First-principles data

crystal & symmetry & case & functional & result \\
\hline
Zr2S3 & R-3 & neutral H interstitial, 40-atom cell & vdW-DF3-opt1 & D(E) averaged from about 0.4 eV below to about 0.4 eV above E$_F$ 0.448 states/eV per atom \\
RuSn$_2$ & I4/mcm & $\mathrm{W_{Sn}}$ center, 6.25% W substitution & TM & D(E) averaged from about 0.4 eV below to about 0.4 eV above E$_F$ 0.596 states/eV per atom \\
CuTi2Si2 & C2/m & - & r2SCAN & D(E) averaged from about 0.4 eV below to about 0.4 eV above E$_F$ 0.530 states/eV per atom \\
Sr$_2$CdAg$_4$Ga$_3$ & P$\bar{4}$m2 & - & PBEsol & D(E) averaged from about 0.4 eV below to about 0.4 eV above E$_F$ 0.512 states/eV per atom \\
Nb$_5$Si$_3$ & Fmmm & - & r2SCAN & D(E) averaged from about 0.4 eV below to about 0.4 eV above E$_F$ 0.385 states/eV per atom \\
Ta$_3$Fe$_8$Sn & R3m & - & MS-PBEl & D(E) averaged from about 0.4 eV below to about 0.4 eV above E$_F$ 0.727 states/eV per atom; spin polarization near the Fermi level -23.89 %; highest spin moment of any atom 1.866 Bohr magnetons \\
cubic ReO3 & Pm-3m & N substituting for O, 8.33% N & SOGGA & D(E) averaged from about 0.4 eV below to about 0.4 eV above E$_F$ 0.195 states/eV per atom \\
Mn$_4$Fe$_3$NiGe$_4$ & Imm2 & - & HSE06 & D(E) averaged from about 0.4 eV below to about 0.4 eV above E$_F$ 0.239 states/eV per atom; spin polarization near the Fermi level -14.90 %; highest spin moment of any atom 3.712 Bohr magnetons \\